DFT results

Crystal, Symmetry, Theory, CBM effective mass [m₀]
sodium mercury sulfide (Na2HgS2), "I4/mmm, tetragonal", N12, 0.37
Mg5S4Te, "R3m, rhombohedral", r²SCAN, 0.27